Computed values

When La2B3Cl [P-6m2] is calculated with DFT (r2SCAN), the electronic DOS at the Fermi energy is 0.42 per eV per atom.
When tetragonal Sr2Pt3Ga4Al [P-4m2] is calculated with DFT (r2SCAN), the electronic DOS at the Fermi energy is 0.46 per eV per atom.
When orthorhombic La2Pt3Si [Pmm2] is calculated with DFT (r2SCAN), the electronic DOS at the Fermi energy is 0.53 per eV per atom.
We ran DFT (r2SCAN) on cubic Pt2HfGa [Fm-3m] and found that its electronic DOS at the Fermi energy is 0.47 per eV per atom.